{"formula": "Ru2 Sc1 Zr1", "sg": "Fm-3m, #225", "xc": "r²SCAN", "mass density [g/cm³]": 8.37, "energy relative to the most stable decomposition products [meV per atom]": -9, "DOS at the Fermi level [per eV per atom]": 0.40}
{"formula": "Mo1 O6 Sc2", "sg": "P4_2/mnm, #136", "xc": "r²SCAN", "mass density [g/cm³]": 4.45, "energy relative to the most stable decomposition products [meV per atom]": 50, "cohesion energy [eV per atom]": 6.47}
{"formula": "inverse perovskite Sc3AlN", "xc": "r²SCAN", "mass density [g/cm³]": 3.42, "energy relative to the most stable decomposition products [meV per atom]": -80, "cohesion energy [eV per atom]": 5.28, "DOS at the Fermi level [per eV per atom]": 0.48}
{"formula": "beta-silver orthovanadate", "xc": "r²SCAN", "mass density [g/cm³]": 6.00, "energy relative to the most stable decomposition products [meV per atom]": 37, "cohesion energy [eV per atom]": 4.29}
{"formula": "P1 Sb1 Sn1 Zn1", "sg": "Cc, #9", "xc": "r²SCAN", "mass density [g/cm³]": 5.24, "energy relative to the most stable decomposition products [meV per atom]": 27, "cohesion energy [eV per atom]": 2.82}
{"formula": "Lu2MnCo2", "sg": "Immm", "xc": "r²SCAN", "mass density [g/cm³]": 9.94, "energy relative to the most stable decomposition products [meV per atom]": 39, "cohesion energy [eV per atom]": 4.43, "DOS at the Fermi level [per eV per atom]": 0.59}
{"formula": "B2 Co3 Sc1", "sg": "P6/mmm, #191", "xc": "r²SCAN", "mass density [g/cm³]": 6.67, "energy relative to the most stable decomposition products [meV per atom]": 7, "cohesion energy [eV per atom]": 5.56, "DOS at the Fermi level [per eV per atom]": 0.33}
{"formula": "VAlB4", "sg": "Immm", "xc": "r²SCAN", "mass density [g/cm³]": 4.12, "energy relative to the most stable decomposition products [meV per atom]": 22, "cohesion energy [eV per atom]": 5.90, "DOS at the Fermi level [per eV per atom]": 0.21}
{"formula": "Ba1 Ga1 K1", "sg": "Cmcm, #63", "xc": "r²SCAN", "mass density [g/cm³]": 2.69, "energy relative to the most stable decomposition products [meV per atom]": 51, "cohesion energy [eV per atom]": 2.18, "DOS at the Fermi level [per eV per atom]": 0.63}
{"formula": "MgIr2Be2", "sg": "P4/mbm", "xc": "r²SCAN", "mass density [g/cm³]": 12.07, "energy relative to the most stable decomposition products [meV per atom]": -55, "cohesion energy [eV per atom]": 5.29, "DOS at the Fermi level [per eV per atom]": 0.19}
{"formula": "Ta8W", "sg": "I4/mmm", "xc": "r2SCAN+rVV10", "mass density [g/cm³]": 17.10, "energy relative to the most stable decomposition products [meV per atom]": 9, "cohesion energy [eV per atom]": 8.37, "DOS at the Fermi level [per eV per atom]": 1.08}
{"formula": "Mo1 Ti1", "sg": "Cmmm, #65", "xc": "GGA-PBEsol", "mass density [g/cm³]": 7.76, "energy relative to the most stable decomposition products [meV per atom]": 41, "DOS at the Fermi level [per eV per atom]": 1.13}
{"formula": "Al6 O12 W1", "sg": "R-3, #148", "xc": "r²SCAN", "mass density [g/cm³]": 5.19, "energy relative to the most stable decomposition products [meV per atom]": 137, "cohesion energy [eV per atom]": 6.31}
{"formula": "La11 O26 V4", "sg": "P-1, #2", "xc": "r²SCAN", "mass density [g/cm³]": 5.43, "energy relative to the most stable decomposition products [meV per atom]": -6, "cohesion energy [eV per atom]": 6.77}
{"formula": "Al1 As1 Ga1 P1", "sg": "I2_12_12_1, #24", "xc": "r²SCAN", "mass density [g/cm³]": 3.90, "energy relative to the most stable decomposition products [meV per atom]": 19, "cohesion energy [eV per atom]": 3.75}
{"formula": "C1 N2 O2 Tm2", "sg": "P-3m1, #164", "xc": "r2SCAN+rVV10", "mass density [g/cm³]": 7.43, "energy relative to the most stable decomposition products [meV per atom]": -63}
{"formula": "As1 Cd1 In1 S1", "sg": "R3m, #160", "xc": "vdW-DF-cx", "mass density [g/cm³]": 5.19, "energy relative to the most stable decomposition products [meV per atom]": 19}
{"formula": "As2 Be2 Ca1", "sg": "P-3m1, #164", "xc": "r²SCAN", "mass density [g/cm³]": 3.91, "energy relative to the most stable decomposition products [meV per atom]": -106, "cohesion energy [eV per atom]": 3.84}
{"formula": "Mg1 P1 Pt1", "sg": "Pnma, #62", "case": "non-spin-polarized", "xc": "r2SCAN+rVV10", "mass density [g/cm³]": 8.83, "cohesion energy [eV per atom]": 4.51, "DOS at the Fermi level [per eV per atom]": 0.308}
{"formula": "Ga1 Na1 Te2", "sg": "I4/mcm, #140", "xc": "r2SCAN+rVV10", "mass density [g/cm³]": 5.08, "energy relative to the most stable decomposition products [meV per atom]": -2, "cohesion energy [eV per atom]": 2.99}
{"formula": "Cd1 Cl4 Sr1", "sg": "I4_1/a, #88", "xc": "r²SCAN", "mass density [g/cm³]": 3.47, "energy relative to the most stable decomposition products [meV per atom]": 15, "cohesion energy [eV per atom]": 3.42}
{"formula": "Co3 Ni1", "sg": "P6_3/mmc, #194", "xc": "r²SCAN", "mass density [g/cm³]": 9.22, "energy relative to the most stable decomposition products [meV per atom]": -6, "cohesion energy [eV per atom]": 4.73, "DOS at the Fermi level [per eV per atom]": 0.50}
{"formula": "Cu1 Sb3 Sn2", "sg": "Cc, #9", "xc": "r²SCAN", "mass density [g/cm³]": 5.81, "energy relative to the most stable decomposition products [meV per atom]": 19, "cohesion energy [eV per atom]": 3.00, "DOS at the Fermi level [per eV per atom]": 0.05}
{"formula": "Ag6 F12 Li1", "sg": "R-3, #148", "xc": "r²SCAN", "mass density [g/cm³]": 5.54, "energy relative to the most stable decomposition products [meV per atom]": 48, "cohesion energy [eV per atom]": 2.99, "DOS at the Fermi level [per eV per atom]": 0.37}